GGA-PBE predicts that a slab cut parallel to the (10-10) plane of BiRh (thickness of about 7 Å, with substitution of the outermost Bi by Mg) has a WF of 3.83 eV.
r²SCAN predicts that the (001) surface of FeB-type TiSi (Pnma) (9.9 Å film) has a WF of 4.12 eV.
optB88-vdW predicts that a (10-10) slab of ZrTa2N3 (P-62m) (18.3 Å thick film) has a WF of 5.15 eV.
r²SCAN predicts that a (110) slab of TlAgTiMg (F-43m) (9.6 Å thick film) has a WF of 4.16 eV.
RPBE gives a (10-10) film of SnCu (about 7 Å thick, with Ta for the outermost Sn) a WF of 4.49 eV.
r²SCAN predicts that a (001) slab of WGeSi (Cmcm) (11.6 Å thick film) has a WF of 4.38 eV.
r²SCAN gives a (001) slab of B20 iron monosilicide (6.6 Å thick film) (remark: doubtful) a WF of 4.63 eV.
TPSS predicts that a (110) slab of niobium monophosphide (I41md) (5.9 Å thick film) has a WF of 3.69 eV.
GGA-PBEsol gives a (110) slab of zinc-blende tantalum(IV) carbide (13.6 Å thick film) a WF of 4.16 eV. Experimentally, TaC (Fm-3m) has a work function of 3.8 eV.
GGA-PBEsol predicts that a slab cut parallel to the (101) plane of CuTh2 (thickness of about 9 Å, with substitution of the outermost Cu by Ag) has a WF of 3.47 eV.
GGA-PBE gives a (100) slab of Al8Co3 (C2/m) (8.0 Å thick film) a WF of 3.98 eV.
GGA-PBE predicts that a (110) slab of AlZnMn2 (P4/mmm) (3.9 Å thick film) has a WF of 4.29 eV.